Computed values

Y2Ir3CuAl4 [P-4m2]; DFT (r2SCAN) (remark: metallic, and in good metals electrons carry most of the heat); B/G: 4.72; longitudinal sound velocity: 4.48 km s⁻¹; transverse acoustic velocity: 1.82 km s⁻¹; average speed of sound: 2.06 km s⁻¹; θ_Debye: 236 K; κ_min: 0.67 W/(m·K)
tetragonal Sr2Pt3AgAl4 [P-4m2, No. 115]; DFT (r2SCAN) (remark: metallic, and in good metals electrons carry most of the heat); B/G: 3.87; longitudinal sound velocity: 4.02 km s⁻¹; transverse acoustic velocity: 1.76 km s⁻¹; average speed of sound: 1.99 km s⁻¹; θ_Debye: 218 K; κ_min: 0.57 W/(m·K)
SrMgSi2P4 [I-4]; DFT (r2SCAN); B/G: 2.13; longitudinal sound velocity: 5.93 km s⁻¹; transverse acoustic velocity: 3.19 km s⁻¹; average speed of sound: 3.56 km s⁻¹; θ_Debye: 380 K; κ_min: 0.88 W/(m·K)
orthorhombic FeOF [Pmn21, No. 31]; r2SCAN+U; B/G: 2.45; longitudinal sound velocity: 7.21 km s⁻¹; transverse acoustic velocity: 3.70 km s⁻¹; average speed of sound: 4.15 km s⁻¹; θ_Debye: 554 K; κ_min: 1.6 W/(m·K)